Calculated properties

We ran scalar-relativistic PBE0 on a free pair of neutral fluorine and zinc atoms (lowest electronic state found, relative to the separate atoms) (remark: not checked against measurements) and found that its potential energy of interaction with the atoms 0.15 Å apart is 9156.6 eV, its potential energy of interaction with the atoms 0.2 Å apart is 5201.5 eV, its potential energy of interaction with the atoms 0.25 Å apart is 3275.5 eV, its potential energy of interaction with the atoms 0.3 Å apart is 2211.1 eV, its potential energy of interaction with the atoms 0.35 Å apart is 1491.0 eV and its potential energy of interaction with the atoms 0.4 Å apart is 1022.0 eV. We ran r2SCAN+rVV10 on one H2 molecule in OSG (SiCOH) with one methyl group per three Si atoms (modeled as Si30C10O55H30) (at one cell's lowest site, centred 3.01 Å from the nearest atom of the undisturbed glass, closest contact H to O 2.67 Å) (remark: not checked against measurements; the glass is a bond-switching model) and found that its incorporation energy relative to the isolated gas species (negative if bound) is -0.11 eV and its zero-point correction to the dissolution energy is 0.05 eV. When tetragonal (P42/nmc) Hf0.5Zr0.5O2 with La on 12.5% of the cation sites and Nb on 12.5% of the cation sites (stress-free, one quasi-random Hf12Zr12La4Nb4O64 cell) is calculated with r2SCAN+rVV10 (remark: this method missed its lab check; the tetragonal cell is distorted, and is tetragonal only on average), the one third of the trace of the static dielectric tensor at fixed strain is 38.9, the smallest eigenvalue of the static εr tensor at zero strain change is 24.4, the intermediate principal value of the clamped static dielectric tensor is 42.5 and the largest principal static dielectric constant at fixed strain is 49.8. We ran RPBE at r2SCAN's lattice on the vacancy-F pair (VO–FO) in α-quartz SiO2 (charge 0, C1 symmetry, local vibrational mode: the only one, mainly a stretch of Si-F, in a phonon gap) (remark: its lab check passed, but had no case like this; may lie within the host's longitudinal optical band) and found that its harmonic vibrational frequency is 882 cm^-1. We ran GGA-PBEsol on h-BN-like Al0.75Sc0.25N with 8.33% Y substitution on the cation sublattice, layers constrained to be planar (clamped to the wurtzite phase's (0001) plane at -2% biaxial strain, one quasi-random Al32Sc12Y4N48 cell) (remark: not checked against measurements) and found that its unit-cell dimension a is 3.224 angstrom and its unit-cell parameter c is 4.643 angstrom. We ran r2SCAN+rVV10 on tetrakis(dimethylamido)hafnium adsorbed on a full inhibitor layer of butylamine (bound by BuNH2 → C4H11N*; 1.7 per nm²) on non-crystalline Si3N4 with 4.3 surface NH2 and 4.3 surface NH per square nanometer (1.16 nm² cell) (remark: one patch of a glass that a learned potential made; the reference layer relaxed to a lower form; the slab has a lower form) and found that its nearest-neighbor distance from the molecule's N to surface H is 2.31 angstrom, its nearest-neighbor distance from the molecule's Hf to surface N is 2.61 angstrom, its Δz of the precursor's Hf from the undisturbed layer's top heavy atom, positive above it is -2.2 angstrom and its Bader net charge of the adsorbate is -0.06 e. When As-doped Ru(0001) (one substitutional As in the topmost layer) is calculated with BEEF-vdW on rescaled rev-vdW-DF2 geometries (remark: the same calculation in rev-vdW-DF2 missed its lab check on pure metals), the substitutional incorporation energy (As source: gaseous AsH3 minus 3/2 H2, Ru sink: crystalline Ru) is -2.07 eV and the energy of segregation from the corresponding site 4.2 Å deep to this site (negative if favorable) is -2.14 eV. When the reaction Hf(NMe2)4 → Hf(NMe2)3* + NMe2* (Hf(NMe2)4 = tetrakis(dimethylamido)hafnium) at a full inhibitor layer of acetylacetone (enol) (bound by Hacac + OH* → C5H7O2* + H2O; 2.8 per nm²) on Cu2O(100) with 5.6 bridging OH/nm² (model of native copper oxide) (1.43 nm² cell) is calculated with r2SCAN+rVV10 (remark: an unconfirmed saddle), the Bader charge on the reacting Cu atom in the transition state is 0.66 e, the Bader charge on the reacting O atom in the transition state is -1.22 e, the Bader charge on the reacting Hf atom in the transition state is 2.56 e and the Bader charge on the reacting N atom in the transition state is -1.17 e. When adsorbed SiF on W(110) is calculated with optB88-vdW//rev-vdW-DF2 (remark: the same calculation in rev-vdW-DF2 missed its lab check), the energy of formation from HF(g), SiH4(g) and H2(g) is -2.72 eV. We ran PBEsol on HSE06 geometries on the N-Al pair (NO–AlGa) in InGaZnO4 (space group P2/m, No. 10) (Ga and Zn ordered in rows, charge +2, spin 1/2, on the O site with 2 Ga and 2 Zn at a mean 1.99 Å, about Cs symmetry, nucleus: Zn with 3 O at 1.97 to 1.98 Å and 1 N at 2.12 Å, 2.12 Å from the atom with the most spin, mean of 2 alike) and found that its ⁶⁷Zn quadrupolar coupling constant CQ is 16.6 MHz and its Voronoi spin population of the atom is 0.045 electrons. When Zr5Sn3P (space group P63/mcm) (r2SCAN structure) is calculated with GGA-PBEsol, the ballistic-limit conductance per cross-sectional area, current crossing the (0001) plane is 0.377 ×10¹⁵ S/m², the ballistic-limit conductance per cross-sectional area, current crossing the (10-10) plane is 0.237 ×10¹⁵ S/m², the ballistic-limit conductance per cross-sectional area, current crossing the (11-20) plane is 0.241 ×10¹⁵ S/m² and the ballistic-limit conductance per cross-sectional area, current crossing the (10-11) plane is 0.342 ×10¹⁵ S/m². When Si on P's site in zinc-blende BP (space group F-43m) (charge -1) is calculated with HSE, the Si self-force constant (same in all directions) is 22.0 eV/Å². When the reaction Cl* + H* → HCl(g) (recombinative desorption) at two neighbouring atoms of a step's edge (Ge-Cl and Ge-H) on otherwise H-covered Si(001)-2×1 with unrebonded SB steps (4.73 nm² cell) is calculated with rev-vdW-DF2//r2SCAN+rVV10 (remark: r2SCAN+rVV10 missed its lab check on barriers; a spin crossing wasn't calculated; a state with two lone dangling bonds may have a lower, spin-polarized form; the saddle may be that of another motion), the reaction barrier is 1.97 eV and the ΔE‡_rev (adsorbed products) is 0.11 eV. We ran r2SCAN-D4//ωB97X-D3(BJ) on gaseous AlH(OH)2 (name: hydridodihydroxoaluminium) (remark: not checked against measurements; a structure keeps a stray imaginary mode) and found that its adiabatic ionization energy is 10.37 eV. We ran ωB97M-V/C-PCM//B3LYP-D4 on the wet-etch reaction in which liquid water breaks the Si-Si bond of silicon modeled as a SiH(OH)2-SiH3 cluster (3 further explicit waters, in pure water, direct path with no adduct) (remark: this method missed its lab check; the change with temperature is unreliable) and found that its log10 k (Eyring, per bond, k in s⁻¹, 80 °C, pure water) is -3.5 and its log10 k (Eyring, per bond, k in s⁻¹, 160 °C, pure water) is -2.1. When interstitial H in amorphous In-Ga oxide (In:Ga = 1:2) (Fermi level at the conduction band minimum, against ½H2) is calculated with HISS (remark: a learned potential made the glass; the activation energy is too high, to judge by measurements), the std. dev. over samples of the combined lowest formation energy and long-range migration barrier, charge +1 is 0.12 eV.